compound & symmetry & case & functional & remark & result \\
\hline
CrCu3 & Pm-3m & - & BLYP & not the ground state & net magnetic moment 1.0 μB/atom \\
tetragonal ordered Sn₀.₅Si₆.₅Pb & P4̄2m & - & PBEsol & without LO-TO splitting & highest zone-center phonon frequency 467 cm-1 \\
orthorhombic calcium zirconium oxide & - & (010) plane strained biaxially by +0.8% & PBEsol & - & energy relative to the unstrained cell 1.683 meV/atom; mean in-plane stress, positive in tension 2.706 GPa \\
orthorhombic trifluoromethyl iodide (CIF₃) & Cmc2₁ & (010) plane strained biaxially by +1.5% & r2SCAN+D3(BJ) & - & energy relative to the unstrained cell -0.432 meV/atom; mean in-plane stress, positive in tension 0.211 GPa \\